a-SiO2 with 4.1 surface OH sites per nm², etch step (*O)2SiCl2 + HCl(g) + H2O(g) → (*O)SiCl3 + *OH + H2O(g) (HCl breaking the Si-O back bond, with H2O as the proton's relay; once the site has reacted with 1 HCl), at the Si atom initially bonded to two O (1.60, 1.61 Å) and two Cl (2.02, 2.04 Å), 1.61 Å bond cleaved, 1.45 nm² surface cell; r2SCAN+rVV10 (remark: one patch of a glass that a learned potential made; one site of one small amorphous model; the surface is metastable, as it has a lower form); pre-reaction highest occupied energy level of the slab with respect to vacuum: -7.97 eV; pre-reaction lowest unoccupied energy level of the slab with respect to vacuum: -1.63 eV; vacuum-aligned highest occupied level of the product slab, free of gaseous products: -8.08 eV; vacuum-referenced energy of the slab's lowest unoccupied state after reaction and desorption of any volatile product: -1.67 eV
adsorbed SiI2 on the silicon-terminated (210) surface of TiSi (indexed with b < c < a); optB88-vdW//rev-vdW-DF2 (remark: the same calculation in rev-vdW-DF2 missed its lab check on binding energies; a bond is so stretched that an adsorbate may be little more than its pieces); adsorption free energy in the harmonic approximation at 200 °C and 10 Pa: -1.57 eV; adsorption free energy in the harmonic approximation at 300 °C and 10 Pa: -1.30 eV; adsorption free energy in the harmonic approximation at 400 °C and 10 Pa: -1.04 eV
a-In–Ga–Zn–O with cation ratio In:Ga:Zn = 10:1:1, O atom (bonded to 3 In and 1 Zn; 3.51 Å from the defect) at interstitial H (charge -1; as H on metal; nearest metals In at 1.7 Å, In at 2.2 Å, Zn at 2.3 Å, Zn at 3.4 Å and In at 3.5 Å); r2SCAN (remark: not checked against measurements; a learned potential made the glass; usually not the lowest form at this charge; includes a lasting rearrangement of the glass; without the cell's charged background, about 0.2 eV higher per unit of positive charge; with the core hole its sign may differ); initial-state chemical shift of the O 1s binding energy from its mean in the defect-free film: 0.16 eV; ΔEB(O 1s, initial state) with respect to the same site in the defect-free cell: -0.15 eV
non-crystalline Si3N4 with 4.3 surface NH2 and 4.3 surface NH per square nanometer, reaction Mo(CO)6 → MoC6O6(NH2)* (in which the surface's Si-N bond parts, with what it took from the surface in brackets) at a full inhibitor layer of butanal (bound by butanal → C4H8O*; 0.9 per nm²), 1.16 nm² supercell; r2SCAN+rVV10 (remark: not checked against measurements; from a constrained structure, not a true saddle; its edge-sharing tetrahedra may be unusually reactive; one patch of a glass that a learned potential made; the slab has a lower form); ΔETS (vs. separated reactants): 0.87 eV; ΔE‡ (from the adsorbed state): 1.46 eV; ΔETS = ETS(with inhibitor) − ETS(without inhibitor), best site on each surface: -0.13 eV
freestanding Hf0.5Zr0.5O2 membrane with (101) faces and 8 cation layers, derived from the polar oIII polymorph (Pca2_1), polar axis along c, alternating Hf and Zr planes, 1 OH⁻ adsorbed on the positive surface and 1 H⁺ on the negative surface per 37 Å² cell; one-shot HSE06 on r2SCAN+rVV10 orbitals and geometries (remark: not checked against measurements; sensitive to the arrangement of H; the k-mesh can miss a band edge); ionization energy at the positive polar face: 7.00 eV; ionisation energy at the polarisation's negative face: 6.85 eV; depth of the conduction band minimum below the vacuum level of the positive polar face: 1.47 eV; electron affinity of the negative polar surface: 1.32 eV; calculated band gap (counting any surface states): 5.53 eV
inward hopping of S at the Al termination of RuAl(100), S coverage 1.4 × 10¹⁴ cm⁻², on-surface → subsurface (to 2.15 Å depth), lowest-energy site for each; r2SCAN+rVV10 on rescaled rev-vdW-DF2 geometries (remark: not checked against measurements; the saddle leads to a state with a displaced host atom); overall energy barrier without zero-point correction: 5.51 eV
4H-SiC (P63mc), vacancy of Si next to a vacancy of Si, on the hexagonal site of Si and the quasi-cubic site of Si, net spin 6 μB at charge -2 and 5 μB at charge -3, in a metastable form at charge -2 and -3; HISS (remark: the same atoms are lower as another defect; the pair isn't bound at some charges; such barriers missed their lab check, and real ones can be far lower); ΔEb for e⁻ capture (Marcus), initial charge state -2: 0.05 eV
reaction Ta((CH3)3CN)(NH3)* → Ta((CH3)3CN)* + NH3* on N-terminated ε-TaN(10-11); rev-vdW-DF2 (remark: this method missed its lab check; the barrier may be too low, as DFT didn't follow the whole path); ETS − EIS, with the adsorbed reactant as initial state: 0.69 eV